Calculated properties

According to rev-vdW-DF2, ReWMo2Se8 (space group Imm2) has a volume of 20 Å³ per atom.
Experimentally, unstrained YCrO3 (orthorhombic perovskite, Pnma) has an ordered moment of 3 μB (for Cr, neutron diffraction). According to GGA-PBEsol, perovskite yttrium orthochromite (under uniaxial strain of +1.6% in the [100] direction, other dimensions fixed) (remark: not the ground state) has a hole mass (harmonic mean over directions) of 2.252 m_e, a largest spin moment on one atom of 2.736 μB, an energy relative to the unstrained cell of 2.621 meV/atom and a uniaxial stress, positive in tension of 5.298 GPa.
At the PET-MAD-S 1.6 (machine-learned potential) level, Ag2GeS2Te (space group Imm2) shows a shear modulus (Hill average) of 10.72 GPa, a Young's modulus (Hill average) of 29.99 GPa, a Poisson's ratio (Hill average) of 0.399, a longitudinal speed of sound in a polycrystal of 3.482 km/s, a transverse speed of sound in a polycrystal of 1.430 km/s and an elastic Debye temperature of 164.1 K.
According to PBEsol+SOC, Ca$_{5}$MgSe$_{6}$ (space group P$\bar{6}$2m, no. 189) has a calculated smallest direct gap of 2.175 eV.
At the GGA-PBEsol level, RhSn$_{2}$ (space group Cmce, no. 64) (uniaxially strained by -2% along [100]) (remark: doubtful: the average over energy may be far from the value at the Fermi level itself, and can even change the other way) shows a density of states within about 0.4 eV of the Fermi level of 0.388 states/eV per atom.
At the rVV10 level, C$_{18}$H$_{16}$N$_{2}$O$_{4}$ (space group P$\bar{1}$, no. 2) (P = 4.5 GPa) shows a lowest optical phonon at the zone centre (negative if imaginary) of 78.93 cm⁻¹.
According to r²SCAN+D3(BJ), Ga$_{4}$Se$_{3}$S (space group P6$_{3}$mc, no. 186) (P = 3 GPa) has a volume of 22 Å³ per atom.
Experiment gives Al2O3 (sapphire, R-3c) a band gap of 9.0 eV. At the HSE06 level, CaIrO3-type aluminium oxide shows a calculated band gap of 6.5 eV.
Experimentally, unstrained CdF2 (Fm-3m) has a band gap of 8.0 eV (approximate). According to RS-DDH, CdF2 (space group Pnma) (on the lattice of CaF2) has a calculated band gap of 6.4 eV.
According to AM05, NbRhCo4 (space group F-43m) (spins parallel) has a volume of 12 Å³ per atom.
At the vdW-DF-C09 level, Sr$_{2}$MnBr$_{6}$ (space group R$\bar{3}$, no. 148) shows a largest spin moment on one atom of 4.606 μB.
At the N12-SX level, LiScZr$_{2}$O$_{6}$ (space group R3, no. 146) shows an electron effective mass of 1.85 electron masses.
At the HSE06 level, KLiCdO$_{2}$ (space group C2/m, no. 12) shows a lattice constant a of 11.50 Å, a lattice constant b of 3.570 Å, a lattice constant c of 7.613 Å, a density of 4.114 g/cm³, a mean distance to the nearest neighbour of 2.168 Å and a β of the conventional cell of 100.4 °.
At the PBEsol+SOC level, KHgF$_{3}$ (space group Pm$\bar{3}$m, no. 221) (remark: doubtful: it includes the strain energy of another functional's geometry) shows a formation energy of -1.9 eV per atom.
According to HSE06+D3, C4H5N3O2 (space group P1) (remark: doubtful) has an electron effective mass of 2.66 electron masses.
At the GGA-PBEsol level, orthorhombic CaVO$_{3}$ (space group Pnma, no. 62) shows a density of states within about 0.4 eV of the Fermi level of 0.391 states/eV per atom.